According to optB88-vdW//rev-vdW-DF2, *SiHF3 → *SiF3 + *H on the Co/Si-terminated CoSi2(110) facet (remark: the same calculation in rev-vdW-DF2 missed its lab check; it probably has a faster way to split) has an activation energy from the adsorbed reactant of 0.59 eV and a transition-state energy relative to the gas-phase reactant of 0.30 eV. At the PBEsol level, the band of the Si-O stretch of OH bonded to Si (mixed with the bend of OH bonded to Si; motion of the slab's own bonds; the higher in wavenumber of 2 such; 4 modes per cell) on SiO2(101) (α-cristobalite, 4.9 single silanols/nm²) (1.6 nm² per periodic cell) shows an average length of the bonds undergoing the stretching vibration of 1.641 Å. At the HISS level, a Ge dangling bond (backed by three Ge) near the interface of Al2O3 on Ge(001) (0.7 Å into the Ge from interface 1, the upper (001) face of Ge against Al2O3, total charge 0, reaction: Ge-H + H2O → Ge-OH + H2) (remark: one path at one site in one model; an end point may not be fully relaxed; more than one step, with one saddle converged; the path dips below its start; not checked against measurements) shows an Ea,fwd of 1.33 eV. At the DD-r²SCAN level, Si on Hf's site next to a vacancy of O in monoclinic HfO2 (space group P21/c) (on the O site with 3 Hf neighbours at a mean 2.08 Å, net spin 0 μB at charge +2 and 1 μB at charge +1) (remark: one charge is never the lowest (negative U); the host also self-traps holes; such values missed their lab check) shows a vertical emission energy for radiative hole capture at charge state +1 of 3.21 eV and a Franck-Condon photoionization energy for hole release from charge +2 of 6.06 eV. According to r2SCAN, Tc substituting for Ga in ZB gallium(III) arsenide (spin-polarized, total moment 1 μB at charge state +1 and 0 μB at charge state 0) has a mass-weighted displacement ΔQ between charge states +1 and 0 of 0.97 amu^½ Å and a max. atomic displacement, +1/0 of 0.03 Å. At the HSE06 level, Er_Al in tetragonal GaAlSb2 (space group P-4m2) (chemically ordered alloy, elemental reservoirs (Δμi = 0 for all species)) (remark: the guest's 4f shell is frozen; not checked against measurements) shows a formation energy with the Fermi level at midgap of 0.09 eV, a ground-state defect charge for EF − EV = Eg/2 of 0.00 e and a formation energy E_f of the defect with charge 0 for a Fermi level at the top of the valence band of 0.09 eV. At the ωB97M-V/SMD//B3LYP-D4 level, the aqueous cleavage of the Si-Si bond of SiH(OSiH3)2-SiH3 (a cluster model of silicon's native oxide) by water (helped by NH3) (3 additional explicit water molecules, 1 M etchant, associative mechanism) (remark: this method missed its lab check) shows a ΔEel(separated reactants → product complex) of -161.1 kJ mol⁻¹. According to HSE06 ΔSCF on r²SCAN geometries, Ge_Al-Li_Al in AlN (charge -1, atom: Li with 4 N at 2.01 to 2.06 Å, part of the defect) (remark: such values missed their lab check, which had only other elements) has a Li 1s core-level shift with respect to Li_Al in the -2 charge state of 0.56 eV. According to HSE06, Cd on Ga's site next to Mg on Ga's site in wurtzite GaN (space group P63mc) (charge -1, spin 1/2, about Cs symmetry, nucleus: Ga with 4 N at 1.93 to 1.96 Å, 5.12 Å from the atom with the most spin, mean of 2 alike) (remark: the isotropic part lacks core polarization) has a principal value of A(⁶⁹Ga) closest to zero of -6.18 MHz, an intermediate-magnitude principal value of the ⁶⁹Ga hyperfine tensor of -11.3 MHz and a ⁶⁹Ga A-tensor eigenvalue of largest magnitude of -11.5 MHz. According to binary-encounter-Bethe (BEB) theory on G0W0 levels//ωB97X-D3(BJ), gaseous ReO(OMe) (name: methoxooxorhenium) (remark: not checked against measurements) has a 50 eV total electron ionisation (EI) cross-section of 11.3 Å², a 70 eV total electron ionisation (EI) cross-section of 12.0 Å², a 100 eV total electron ionisation (EI) cross-section of 11.8 Å², a 200 eV total electron ionisation (EI) cross-section of 9.65 Å², a 500 eV total electron ionisation (EI) cross-section of 5.83 Å² and a 1000 eV total electron ionisation (EI) cross-section of 3.57 Å². At the r2SCAN level, an ordered substitutional alloy with Pd occupying 1/16 of the W sites in W (space group Im-3m) (charge-neutral W15Pd cell with Pm-3m symmetry, uniaxial tensile loading along [100], all other stress components relaxed to zero) shows a lateral strain ε_lat normal to the plane containing the load axis and [010] at 1% longitudinal tensile strain of -0.3 %, a lateral strain ε_lat normal to the plane containing the load axis and [010] at 2.5% longitudinal tensile strain of -0.8 %, a lateral strain ε_lat normal to the plane containing the load axis and [010] at 5% longitudinal tensile strain of -1.5 %, a lateral strain ε_lat normal to the plane containing the load axis and [010] at 7.5% longitudinal tensile strain of -2.3 %, a lateral strain ε_lat normal to the plane containing the load axis and [010] at 10% longitudinal tensile strain of -3.1 % and a lateral strain ε_lat normal to the plane containing the load axis and [010] at 12.5% longitudinal tensile strain of -4.0 %. According to LC-ωPBE-D3(BJ)/SMD//B3LYP-D4 with no outer waters, the aqueous conversion of [VO(H2PO4)(H2O)4]⁺ (distorted octahedral, doublet, ligand bound by 1 phosphoryl O, protonated at phosphoryl O ×2) to [VO(H2PO4)(H2O)3]⁺ (square pyramidal, doublet, ligand bound by 1 phosphoryl O, protonated at phosphoryl O ×2) (balanced by liquid water; ligand, in any protonation state: phosphate) (remark: not checked against measurements) has a standard Gibbs energy change at 25 °C of 2.9 kJ mol⁻¹.